crystal, symmetry, method, result
C22H12N4, "P-1, #2", r2SCAN+rVV10, minimum C–H interatomic distance 1.08 Å; minimum C–N interatomic distance 1.16 Å; dNN(C–C) 1.35 Å
In1 Pd4 Zn2 Zr1, "P4/mmm, #123", r2SCAN, minimum Pd–In interatomic distance 2.74 Å; minimum Pd–Zn interatomic distance 2.74 Å; minimum Zr–Pd interatomic distance 2.77 Å
Au1 Ga1 V4, "Cmmm, #65", r2SCAN, dNN(V–V) 2.55 Å; minimum V–Ga interatomic distance 2.69 Å; minimum V–Au interatomic distance 2.70 Å
F1 H3 K1 O4 P1, "P2_1/c, #14", r2SCAN, minimum H–O interatomic distance 1.00 Å; minimum H–F interatomic distance 1.03 Å; minimum P–O interatomic distance 1.51 Å; minimum K–F interatomic distance 2.64 Å
Mg1 Rh1 Sn2, "Cmcm, #63", r2SCAN, minimum Rh–Sn interatomic distance 2.72 Å; minimum Mg–Rh interatomic distance 2.80 Å
Al3 C3 V4 W2, "C2/c, #15", r2SCAN, minimum V–C interatomic distance 2.01 Å; minimum W–C interatomic distance 2.06 Å; minimum V–Al interatomic distance 2.74 Å
Cl5 Cu1 Fr3, "I4/mcm, #140", r2SCAN+rVV10, minimum Cu–Cl interatomic distance 2.23 Å; minimum Fr–Cl interatomic distance 3.43 Å
MgCoGaO4, P4122, r2SCAN+U, minimum Ga–O interatomic distance 1.85 Å; minimum Co–O interatomic distance 1.92 Å; minimum Mg–O interatomic distance 2.03 Å
Cl8 Fe2 Rh1, "Cm, #8", r2SCAN+U+rVV10, minimum Fe–Cl interatomic distance 2.15 Å; minimum Rh–Cl interatomic distance 2.33 Å
Ag3 Br2 Cl6 Tl1, "C2/m, #12", r2SCAN+rVV10, minimum Tl–Cl interatomic distance 2.47 Å; minimum Ag–Cl interatomic distance 2.51 Å; minimum Ag–Br interatomic distance 2.66 Å
Ca8 Ge1 Pt2, "Cm, #8", r2SCAN, minimum Ca–Pt interatomic distance 2.92 Å; minimum Ca–Ge interatomic distance 3.12 Å
Ca2Ir4Ga3Ge, P-4m2, r2SCAN, minimum Ir–Ga interatomic distance 2.47 Å; minimum Ir–Ge interatomic distance 2.47 Å; minimum Ca–Ir interatomic distance 3.17 Å
Ba1 In1 Ir1 Mg2, "P4/mmm, #123", r2SCAN, minimum Mg–Ir interatomic distance 2.56 Å; minimum Ir–In interatomic distance 2.59 Å; minimum Ba–In interatomic distance 3.62 Å
SrLaAgTeS2, Cmcm, r2SCAN+rVV10, minimum Ag–S interatomic distance 2.53 Å; minimum Ag–Te interatomic distance 2.76 Å; minimum La–S interatomic distance 2.91 Å; minimum Sr–S interatomic distance 3.11 Å
Ni1 Rh1 Si1, "Pnma, #62", r2SCAN, minimum Ni–Si interatomic distance 2.26 Å; minimum Rh–Si interatomic distance 2.44 Å
Cs2 S4 Sm1 Y1, "P2/m, #10", r2SCAN+rVV10, minimum Y–S interatomic distance 2.77 Å; minimum Sm–S interatomic distance 2.81 Å; minimum Cs–S interatomic distance 3.45 Å
Bi2 S8 Sn5, "P-3m1, #164", r2SCAN+rVV10, minimum Bi–S interatomic distance 2.73 Å; minimum Sn–S interatomic distance 2.87 Å
Co3 Cu1 Ge4 La2, "P-4m2, #115", r2SCAN, minimum Co–Ge interatomic distance 2.37 Å; minimum Cu–Ge interatomic distance 2.42 Å; minimum La–Ge interatomic distance 3.24 Å
Ga3 Rh2, "P-3m1, #164", r2SCAN, minimum Rh–Ga interatomic distance 2.50 Å
Mg1 Ni2 Sb2 Ti1, "I-42d, #122", r2SCAN, minimum Ti–Ni interatomic distance 2.52 Å; minimum Ni–Sb interatomic distance 2.54 Å; minimum Mg–Ni interatomic distance 2.65 Å
MnPd5Au2, Pbam, r2SCAN, minimum Mn–Pd interatomic distance 2.76 Å; minimum Pd–Au interatomic distance 2.77 Å
Mg5Pd6Au, Immm, r2SCAN, minimum Mg–Pd interatomic distance 2.66 Å; minimum Pd–Au interatomic distance 2.82 Å
Fe5 Hf1, "F-43m, #216", r2SCAN, dNN(Fe–Fe) 2.41 Å; minimum Hf–Fe interatomic distance 2.84 Å
CrSn2F6, P-1, r2SCAN+U+rVV10, minimum Cr–F interatomic distance 1.95 Å; minimum Sn–F interatomic distance 2.12 Å
Ag1 F8 Na2 Zn1, "P-1, #2", r2SCAN, minimum Zn–F interatomic distance 1.83 Å; minimum Ag–F interatomic distance 1.92 Å; minimum Na–F interatomic distance 2.23 Å
Cu1 Eu1 S3 Sm1, "Pnma, #62", r2SCAN, minimum Cu–S interatomic distance 2.32 Å; minimum Sm–S interatomic distance 2.76 Å; minimum Eu–S interatomic distance 2.97 Å
Cu3 Ga1 S4, "I-42m, #121", r2SCAN, minimum Cu–S interatomic distance 2.26 Å; minimum Ga–S interatomic distance 2.29 Å
Al1 Ni6 Ti5, "Immm, #71", r2SCAN, minimum Ni–Al interatomic distance 2.46 Å; minimum Ti–Ni interatomic distance 2.49 Å; dNN(Ti–Ti) 2.71 Å
As1 Cu1 O6 Sb1, "C2/c, #15", r2SCAN+U, minimum As–O interatomic distance 1.81 Å; minimum Sb–O interatomic distance 1.95 Å; minimum Cu–O interatomic distance 1.98 Å
TiAl3 (titanium trialuminide), "P6_3/mmc, #194", r2SCAN, dNN(Al–Al) 2.75 Å; minimum Ti–Al interatomic distance 2.77 Å
Cl6 Cs1 Sn2 Tl1, "C2/c, #15", r2SCAN+rVV10, minimum Sn–Cl interatomic distance 2.50 Å; minimum Tl–Cl interatomic distance 3.12 Å; minimum Cs–Cl interatomic distance 3.42 Å
Hf1 Li4 O6 Pd1, "C2, #5", r2SCAN, minimum Pd–O interatomic distance 2.01 Å; minimum Li–O interatomic distance 2.02 Å; minimum Hf–O interatomic distance 2.08 Å